Simulation summary

When the (1 0 0) surface of BaAu2O2 (I41/amd, #141) is calculated with r2SCAN+rVV10, the E_surf is 0.8 J m-2. We ran r2SCAN+rVV10 on the (0 1 0) surface of Li3Al5Te8 (P1, #1) and found that its E_surf is 0.5 J m-2. We ran r2SCAN meta-GGA on the (110) surface of Fe3Ga2 (I4/mmm) and found that its E_surf is 1.3 J m-2. We ran r2SCAN meta-GGA on the (0 1 0) surface of NbPtAl (Cmcm, #63) and found that its E_surf is 2.3 J m-2.